crystal & symmetry & case & functional & remark & result & lab value \\
\hline
Cl1 Li4 N1 & C2/m, no. 12 & under -1.5% of biaxial strain in the (10-10) plane (on the ordered crystal's own axes) & PBEsol+D3(BJ) & - & theoretical widest gap near the Fermi level 1.617 eV; theoretical gap between filled and empty levels 1.617 eV & - \\
Co1 Ir1 Ti6 & I4/mmm, no. 139 & (100)-oriented surface, 8.5 Å film & PET-OMat-S (machine-learned potential) & - & surface energy 1.65 J/m² & - \\
Zn2PBr & P-4m2 & - & r2SCAN meta-GGA & - & lattice constant a 4.053 Å; lattice constant c 5.655 Å & - \\
C1 Cd1 F1 K1 O3 & P$\bar{6}$c2, no. 188 & neutral vacant cadmium site, 42-atom cell & optB88-vdW & - & largest spin moment on one atom 0.165 μB & - \\
As1 Hf1 Rh1 & Pnma, no. 62 & - & DFT-LDA & - & density of states within about 0.4 eV of the Fermi level 0.270 states/eV per atom & - \\
yttrium sesquioxide & R$\bar{3}$c, no. 167 & - & GGA-PBEsol & - & theoretical band gap 4.41 eV & Y2O3 (Ia-3): band gap = 5.6 eV (approximate value) \\
Pt6 Sn1 Ti1 & P4/mmm, no. 123 & aluminum on the tin site, 1 in 4 & r2SCAN+SOC & doubtful: it includes the strain energy of another functional's geometry & substitution energy -1.51 eV & - \\
Cd2SeTe & Pmn21 & - & DFT-LDA & doubtful: it includes the strain energy of another functional's geometry & energy of formation -0.41 eV per atom & - \\
Y5InAl4 & P4/mmm & - & HSE06 hybrid DFT & - & density of states within about 0.4 eV of the Fermi level 0.343 states/eV per atom & - \\
Cr2 Cu2 S6 Sb1 & C2/m, no. 12 & - & PBEsol+DMFT & - & largest lasting moment of a d shell in the paramagnet 2.946 μB; largest instantaneous moment of a d shell 3.196 μB & - \\
Ag1 Ga2 Sc8 & C2/m, no. 12 & neutral vacant scandium site (10-fold site), 33-atom cell & HISS & - & density of states within about 0.4 eV of the Fermi level 0.713 states/eV per atom & - \\
Ge1 Ni3 Pd3 Si2 & P31m, no. 157 & - & PBEsol+SOC & - & density of states within about 0.4 eV of the Fermi level 0.285 states/eV per atom & - \\
Eu2ZnCu3Ga4 & Cm & - & GGA-PBEsol & - & density of states within about 0.4 eV of the Fermi level 1.677 states/eV per atom; spin polarisation near the Fermi level 71.34 %; largest spin moment on one atom 6.699 μB; energy of mixing from EuCu2Ga2 and EuZn2Ga2 in the P4/nmm structure -0.922 meV/atom & - \\
Al3 Ni2 Sc1 & P6$_{3}$/mmc, no. 194 & - & PBEsol+DMFT & - & largest lasting moment of a d shell in the paramagnet 0.029 μB; largest instantaneous moment of a d shell 0.949 μB & - \\
Pd2NiAu & R-3m & (10-10) surface, 7.9 Å film & GGA-PBEsol & - & density of states within about 0.2 eV of the Fermi level 1.290 states/eV per atom; spin polarisation near the Fermi level -63.32 %; largest spin moment on one atom 0.954 μB & - \\
Hf2N2O & P21/m & (010) surface, 6.8 Å film & HISS & - & ionization potential 5.30 eV & - \\